According to finite-field PBEsol, those unreacted Si-H bonds that were held in place (3 per cell) around the step Si-H* + Ir(acac)3 → Si-Ir(acac)2* + Hacac on H-terminated Si(100)-(2×1) (one H per dimer atom) (A_cell = 1.2 nm²) (remark: not checked against measurements; the product may have lower forms; each bond is taken as a local mode) has a total IR int. of their str. modes (after step, out-of-plane E-field) of 28 km/mol.
At the finite-field PBEsol level, those unreacted N-H bonds that were held in place (22 per cell) around the step N-H* + SiH3(NiPr2) → N-SiH3* + HNiPr2 on β-Si3N4(0001) with 6.0 NH2/nm² and 6.0 NH/nm² (A_cell = 1.5 nm²) (remark: not checked against measurements; each bond is taken as a local mode) shows a ΣI_IR of their stretches (before the step, E ∥ surface normal) of 222 km/mol.